HSE gives Ta substituting for Al in 2H-aluminum nitride (charge -1, spin 3/2, about Cs symmetry, nucleus: Al with 4 N at 1.86 to 1.95 Å, 2.93 Å from the atom with the most spin, mean of 2 alike) (remark: sensitive to the k-mesh; the isotropic part lacks core polarization) an isotropic component of the aluminum-27 hyperfine interaction of 1.69 MHz and a ²⁷Al anisotropic hyperfine constant b (A∥ = a + 2b) of 2.61 MHz. PBEsol on HSE06 geometries predicts that a defect pair of Y substituting for Al and Ca substituting for Al in alpha-aluminum oxide (charge 0, spin 1/2, about C1 symmetry, nucleus: Al with 6 O at 1.85 to 1.98 Å, 1.87 Å from the atom with the most spin) (remark: the isotropic part lacks core polarization) has an isotropic component of the aluminum-27 hyperfine interaction of -12.4 MHz and a ²⁷Al anisotropic hyperfine constant b (A∥ = a + 2b) of 0.60 MHz. DD-PBE0 on HSE06 geometries predicts that Al on Si's site next to Te on Si's site in diamond cubic Si [Fd-3m] (charge 0, spin 1/2, about C3v symmetry, nucleus: Al with 3 Si at 2.40 Å and 1 Te at 2.69 Å, part of the defect, 4.27 Å from the atom with the most spin) (remark: the cell is far too small for this state; the isotropic part lacks core polarization) has an isotropic component of the aluminum-27 hyperfine interaction of 6.54 MHz and a ²⁷Al anisotropic hyperfine constant b (A∥ = a + 2b) of 1.34 MHz. DD-PBE0 on HSE06 geometries predicts that Al on Hf's site next to Ti on Hf's site in HfZrO4 [Pc] (polar orthorhombic phase, Hf and Zr in alternate (001) planes, charge -2, spin 1/2, about C1 symmetry, nucleus: Al with 6 O at 1.89 to 2.10 Å, part of the defect, 3.61 Å from the atom with the most spin) (remark: the isotropic part lacks core polarization) has an isotropic component of the aluminum-27 hyperfine interaction of 0.44 MHz and a ²⁷Al anisotropic hyperfine constant b (A∥ = a + 2b) of 0.46 MHz.